DFT (PBEsol) gives Ge<sub>2</sub>Y<sub>2</sub>Te<sub>5</sub> (#164) a mean electron effective mass of 0.17 electron masses.
DFT (PBEsol) predicts that ScTaO<sub>4</sub> (#119) (uniaxial strain ∥ [100]: +1.5%) has a mean electron effective mass of 0.47 electron masses.